First-principles data

DFT-r2SCAN predicts that gallium vanadium molybdenum sulfide (GaVMo3S8) in R3m has a valence band effective density of states N_v at 300 K of 3.9e+20 per cm³, a separation of the two highest valence bands in the VBM spin channel of 1.00 eV and an absolute energy difference between the majority- and minority-spin VBMs of 0.40 eV.

r²SCAN+U predicts that lithium vanadium oxide (Li6V5O12) in P1 has a valence band effective density of states N_v at 300 K of 2.3e+20 per cm³, a separation of the two highest valence bands in the VBM spin channel of 0.16 eV and an absolute energy difference between the majority- and minority-spin VBMs of 2.30 eV.

r²SCAN+U predicts that SrLaMnRuO6 in Pc has a valence band effective density of states N_v at 300 K of 4.8e+19 per cm³, a separation of the two highest valence bands in the VBM spin channel of 0.00 eV and an absolute energy difference between the majority- and minority-spin VBMs of 0.86 eV.

DFT-r2SCAN predicts that sodium scandium plutonium sulfide (Na4Sc3PuS8) in R-3m has a valence band effective density of states N_v at 300 K of 3.4e+20 per cm³, a separation of the two highest valence bands in the VBM spin channel of 0.00 eV and an absolute energy difference between the majority- and minority-spin VBMs of 1.44 eV.

r²SCAN+U gives lithium thallium manganese chloride (Li2TlMnCl8) in P-1 a valence band effective density of states N_v at 300 K of 9.5e+19 per cm³, a separation of the two highest valence bands in the VBM spin channel of 0.10 eV and an absolute energy difference between the majority- and minority-spin VBMs of 0.18 eV.

r²SCAN+rVV10 predicts that C9H15GdO12 in Cc has a valence band effective density of states N_v at 300 K of 3.7e+20 per cm³, a separation of the two highest valence bands in the VBM spin channel of 0.16 eV and an absolute energy difference between the majority- and minority-spin VBMs of 0.00 eV.

r²SCAN+rVV10 predicts that α-(O2)AuF6 has a valence band effective density of states N_v at 300 K of 2.9e+20 per cm³, a separation of the two highest valence bands in the VBM spin channel of 0.14 eV and an absolute energy difference between the majority- and minority-spin VBMs of 0.03 eV.

r²SCAN+U predicts that yttrium magnesium iron oxide (YMgFe2O6) in P1 has a valence band effective density of states N_v at 300 K of 1.1e+20 per cm³, a separation of the two highest valence bands in the VBM spin channel of 0.18 eV and an absolute energy difference between the majority- and minority-spin VBMs of 0.08 eV.

DFT-r2SCAN predicts that Cs3Ca(AsO4)2 in C2/m has a valence band effective density of states N_v at 300 K of 2.9e+20 per cm³, a separation of the two highest valence bands in the VBM spin channel of 0.03 eV and an absolute energy difference between the majority- and minority-spin VBMs of 0.18 eV.

r²SCAN+rVV10 predicts that K2FeGeTe4 in I-42m has a valence band effective density of states N_v at 300 K of 2.7e+20 per cm³, a separation of the two highest valence bands in the VBM spin channel of 0.93 eV and an absolute energy difference between the majority- and minority-spin VBMs of 0.32 eV.

r²SCAN+U gives Ni2Fe3P6TeO24 in R3 a valence band effective density of states N_v at 300 K of 3.7e+20 per cm³, a separation of the two highest valence bands in the VBM spin channel of 0.63 eV and an absolute energy difference between the majority- and minority-spin VBMs of 0.74 eV.

r²SCAN+U predicts that Ca2La8Cr5Ti5O30 in P-1 has a valence band effective density of states N_v at 300 K of 2.8e+20 per cm³, a separation of the two highest valence bands in the VBM spin channel of 0.01 eV and an absolute energy difference between the majority- and minority-spin VBMs of 1.98 eV.